Calculated properties

| crystal | system | functional | remark | closest approach of the molecule's Zr to any inhibitor C atom [angstrom] | precursor Zr height relative to the top of the undisturbed layer (highest heavy atom) [angstrom] | net Bader charge of the adsorbed molecule [e] |
|---|---|---|---|---|---|---|
| non-crystalline SiO<sub>2</sub> with 4.1 surface OH groups per square nanometer | ZrCl4 adsorbed on a full inhibitor layer of (dimethylamino)trimethylsilane (bound by SiMe3(NMe2) + H* → SiC3H9* + C2H7N; 2.8 per nm²), surface cell area 1.45 nm² | r2SCAN+rVV10 | one patch of a glass that a learned potential made; the slab has a lower form | 2.93 | 0.3 | -0.02 |